Calculated properties

Formula & Space group & Case & observed & Method & Remark & Result \\
\hline
alpha-WC & - & at the lattice parameters of WN & - & GGA-PBEsol & - & DOS within ~0.2 eV of EF 0.133 states/eV per atom \\
Sr2Hf2O5Te & I422 & at 6 GPa & - & GGA-PBEsol & doubtful: the result may have an error that comes from the set-up or the analysis & electron effective mass 0.69 m₀ \\
Al3Co & P4/mmm & - & - & WC & - & DOS within ~0.2 eV of EF 0.452 states/eV per atom; mean Fermi velocity ⟨vF⟩ 5.770 10⁵ m/s \\
L10 GaMn & - & - & - & optB88-vdW & - & DOS within ~0.2 eV of EF 0.484 states/eV per atom; mean Fermi velocity ⟨vF⟩ 5.064 10⁵ m/s; spin polarization near EF -27.35 %; largest local spin magnetic moment μ_spin 2.505 μB \\
AlInN2 & P-6m2 & at p = 4 GPa & - & SCAN & - & mean atomic volume 12.3 Å³ per atom \\
Pd2Ni2GeSi3 & Pm & +1.5% biaxial strain in the (010) plane, other dimensions held & - & GGA-PBEsol & - & DOS within ~0.2 eV of EF 0.275 states/eV per atom; strain energy 6.670 meV/atom; mean in-plane stress σ∥ (positive = tensile) 4.972 GPa \\
Al3B5N8 & Pmm2 & at p = 6 GPa & - & HSE06@PBE & - & calculated energy band gap 4.85 eV \\
wurtzite CdS & P63mc & at p = 2 GPa & CdS (hexagonal, P63mc) at ambient pressure: density = 4.83 g/cm³ (293 K); CdS (wurtzite, P63mc) at ambient pressure: a = 4.135, c = 6.749 Å (298 K) & GGA-PBE & - & a 4.148 Å; cell parameter along the c axis 6.753 Å; D_calc 4.768 g/cm³; average nearest-neighbor distance ⟨dNN⟩ 2.536 Å; minimum first-shell distance around Cd 2.536 Å; longest Cd bond length in the first coordination shell 2.542 Å \\
RbPbI3 & Cmcm & - & - & GGA-PBEsol & - & electron effective mass 0.40 m₀ \\
As6SSe4Te4 & - & 2D sheet & - & DFT-LDA & doubtful & IP 5.44 eV \\
ZrSnTe4 & P-3m1 & - & - & r2SCAN+D3(BJ) & - & mean atomic volume 31.9 Å³ per atom \\
MoWSe2Te2 & P3m1 & biaxial ε∥ = -2%, (0001) plane & - & rev-vdW-DF2 & - & a 3.350 Å; cell parameter along the c axis 13.72 Å; D_calc 8.627 g/cm³; average nearest-neighbor distance ⟨dNN⟩ 2.601 Å; minimum first-shell distance around Se 2.541 Å; longest Se bond length in the first coordination shell 2.548 Å \\
Sn2Ge5Si & P3m1 & - & - & GGA-PBE & - & DOS within ~0.2 eV of EF 0.086 states/eV per atom \\
AlGa2InP4 & R3m & at the lattice parameters of InGa2AlAs4 & - & GGA-PBE & - & average nearest-neighbor distance ⟨dNN⟩ 2.499 Å; mean distance between the phosphorus site and the 4 closest atoms 2.538 Å \\
rhombohedral double perovskite TaBiBa2O6 & - & biaxial ε∥ = +2%, (0001) plane & - & GGA-PBEsol & doubtful & minimum first-shell distance around Ba 2.763 Å \\
KYCo2O6 & P4/mmm & - & - & GGA-PBEsol & - & formation energy from the elements -1.68 eV/atom \\